Computed values

[HSE06] 4H-SiC (P63mc), F on C's site next to Sc on Si's site, in its lowest form at each charge (remark: a charge isn't stable at this strain; not checked against measurements): defect level E(+2/+1) − Ev, (001) biaxial strain of -2% = 1.323 eV